Calculated properties

[ωB97M-V without VV10//ωB97X-D3(BJ)] gaseous Si(NMe2)3(OiPr), name: tris(dimethylamino)(isopropoxy)silane (remark: not checked against measurements): static electronic polarizability (α_xx + α_yy + α_zz)/3 = 24.5 Å3
[ωB97M-V without VV10//ωB97X-D3(BJ)] gaseous Si(NH2)2, name: diamidosilicon (remark: not checked against measurements): static electronic polarizability (α_xx + α_yy + α_zz)/3 = 7.67 Å3
[ωB97M-V without VV10//ωB97X-D3(BJ)] gaseous MoO2Et, name: ethyldioxomolybdenum (remark: not checked against measurements): static electronic polarizability (α_xx + α_yy + α_zz)/3 = 10.3 Å3
[ωB97M-V without VV10//ωB97X-D3(BJ)] gaseous Rh(chd), name: (1,3-cyclohexadiene)rhodium (remark: not checked against measurements): static electronic polarizability (α_xx + α_yy + α_zz)/3 = 15.1 Å3
[ωB97M-V without VV10//ωB97X-D3(BJ)] gaseous SiCpF, name: (cyclopentadienyl)fluorosilicon (remark: not checked against measurements): static electronic polarizability (α_xx + α_yy + α_zz)/3 = 12.5 Å3
[ωB97M-V without VV10//ωB97X-D3(BJ)] gaseous GaMe(NEt2), name: (diethylamido)(methyl)gallium (remark: not checked against measurements): static electronic polarizability (α_xx + α_yy + α_zz)/3 = 16.3 Å3
[ωB97M-V without VV10//ωB97X-D3(BJ)] gaseous SnH2Cl, name: chlorodihydridotin (remark: not checked against measurements): static electronic polarizability (α_xx + α_yy + α_zz)/3 = 8.64 Å3
[ωB97M-V without VV10//ωB97X-D3(BJ)] gaseous GaH2(NEtMe), name: (ethylmethylamido)dihydridogallium (remark: not checked against measurements): static electronic polarizability (α_xx + α_yy + α_zz)/3 = 11.8 Å3
[ωB97M-V without VV10//ωB97X-D3(BJ)] gaseous SiS, name: silicon monosulfide (remark: not checked against measurements): static electronic polarizability (α_xx + α_yy + α_zz)/3 = 7.35 Å3
[ωB97M-V without VV10//ωB97X-D3(BJ)] gaseous Mg(EtCp), name: (ethylcyclopentadienyl)magnesium (remark: not checked against measurements): static electronic polarizability (α_xx + α_yy + α_zz)/3 = 18.5 Å3
[ωB97M-V without VV10//ωB97X-D3(BJ)] gaseous GeClI2, name: chlorodiiodogermyl radical (remark: not checked against measurements): static electronic polarizability (α_xx + α_yy + α_zz)/3 = 18.2 Å3
[ωB97M-V without VV10//ωB97X-D3(BJ)] gaseous SiCl2(OH)2, name: dichlorodihydroxysilane (remark: not checked against measurements): static electronic polarizability (α_xx + α_yy + α_zz)/3 = 8.68 Å3